Formula & Space group & Case & Functional & Workfunction [eV] \\
\hline
I1 O5 Sr2(001) slab & C2, monoclinic & slab thickness = 11.3 Å & BEEF-vdW & 4.0 \\
Ga2 Ir3 La3(110) slab & Cmcm, orthorhombic & slab thickness = 7.8 Å & mBEEF & 2.7 \\